Rh atom inserted into amorphous GeS2, charge state -1, averaged over the lowest-energy site in each cell
functional: DFT (r2SCAN)
remark: this method missed its lab check; a learned potential made the glass; the guest binds to a flaw of the glass in some cells
shortest Rh–X distance (X = any atom): 2.33 Å